DFT results

crystal, symmetry, case, theory, remark, specific surface energy [J/m²]
monoclinic HfTiGe4(1 1 0) surface, C2/m, 8.9 Å slab, optB88-vdW, doubtful: it includes the strain energy of another functional's geometry, 1.17
Ti4Nb3Pt2, P-3m1, "(0001) surface, 8.4 Å film", r²SCAN, -, 3.76